{"compound": "Tb2Co3Ge5", "space_group": "Ibam", "system": "wavelength: 633, thickness: 10", "method": "PBEsol", "yellowness b*": 0.0, "chroma C*": 2, "share of sunlight that a flat surface absorbs [%]": 49, "transmittance of daylight through a film 10 nm thick [%]": 24, "width of the hyperbolic range of photon energy [eV]": 0.00, "contrast of the reflectance between polarisations at 633 nm [points]": 5}
{"compound": "ThOs2Al2B", "space_group": "P4/mmm", "method": "r2SCAN", "density [g/cm³]": 11.36, "energy above competing phases [meV/atom]": 17, "cohesive energy [eV/atom]": 6.51, "states at Fermi level [per eV per atom]": 0.52}
{"compound": "Nd2CoS", "space_group": "Cmcm", "method": "r2SCAN", "remark": "4f levels left out", "calculated band gap [eV]": 0.00}
{"compound": "barium selenite (BaSeO3)", "space_group": "P2_1/m", "method": "r2SCAN", "electronic permittivity by r2SCAN": 3.25}
{"compound": "Sr4V3O10", "space_group": "I4/mmm", "method": "r2SCAN+U", "shear modulus [GPa]": 93, "Young's modulus [GPa]": 234}
{"compound": "Hf2ZnSb3", "space_group": "P-4m2", "method": "r2SCAN", "resistivity at 300 K [μΩ cm]": 40.1}
{"compound": "BaPd2SbAs", "space_group": "I4/mmm", "method": "r2SCAN", "shear modulus [GPa]": 37, "Young's modulus [GPa]": 97}
{"compound": "chalcopyrite-type CuPN2", "method": "phonons at Γ and the response to a field (r2SCAN+rVV10)", "static permittivity, as AMSET was given it": 10.2, "polar phonon's effective energy [meV]": 98}
{"compound": "Sc2Fe3Ir", "space_group": "P6_3/mmc", "method": "r2SCAN", "shear modulus [GPa]": 74, "Young's modulus [GPa]": 186}
{"compound": "TiCu", "space_group": "P4/nmm", "method": "PBEsol", "calculated band gap [eV]": 0.00}
{"compound": "Sb8Se3 (01-18) surface", "space_group": "R-3m", "method": "r2SCAN+rVV10", "remark": "perhaps lowered by a distortion", "surface energy [J/m²]": 0.49}
{"compound": "Mg2SnO4", "space_group": "Cmc21", "method": "r2SCAN0", "electronic permittivity": 3.22, "lowest optical vibration at Γ [cm⁻¹]": -23, "highest vibration at Γ, with the longitudinal shift [cm⁻¹]": 755}
{"compound": "Fe3Ni (110) surface", "space_group": "Cmmm", "method": "r2SCAN", "surface energy [J/m²]": 2.54}
{"compound": "Y2MgTe4", "space_group": "Fd-3m", "method": "r2SCAN", "lattice thermal conductivity in its best direction at 300 K by the Boltzmann equation in r2SCAN [W/(m K)]": 3.85}
{"compound": "wurtzite-derived Zn2PN3", "method": "r2SCAN, from the elastic constants", "longitudinal sound speed of a polycrystal [km/s]": 7.87, "shear sound speed of a polycrystal [km/s]": 4.40, "Debye temperature from the elastic constants [K]": 666}
{"compound": "DyICl2", "space_group": "C2/m", "method": "r2SCAN+rVV10", "shear modulus [GPa]": 6, "Young's modulus [GPa]": 16}
{"compound": "CuAl3Sb2Se2", "space_group": "P-4m2", "method": "r2SCAN", "volume [Å³ per atom]": 25.3}
{"compound": "Zr3Co2In3", "space_group": "P-62m", "method": "r2SCAN", "bulk modulus [GPa]": 114}
{"compound": "Ba5Al5Pb", "space_group": "P-6m2", "method": "r2SCAN", "density [g/cm³]": 4.74, "energy above competing phases [meV/atom]": -17, "cohesive energy [eV/atom]": 3.25, "states at Fermi level [per eV per atom]": 0.33}
{"compound": "ordered Mg1.5Hg0.5Au", "space_group": "P4/mmm", "method": "phonons alone in r2SCAN, at 300 K", "mean free path of electrons at 300 K in r2SCAN [nm]": 13.5}
{"compound": "ThRh2In2 (130) surface", "space_group": "Cmc2_1", "method": "r2SCAN+rVV10", "work function [eV]": 3.85}
{"compound": "YRhSn", "space_group": "P-62m", "method": "r2SCAN", "volume [Å³ per atom]": 20.9}
{"compound": "Ca3ZnO", "space_group": "Pm-3m", "system": "(210) surface", "method": "r2SCAN", "surface energy [J/m²]": 0.84}
{"compound": "Mn3Fe", "space_group": "Immm", "method": "r2SCAN+rVV10", "net magnetic moment [μB per atom]": 0.00}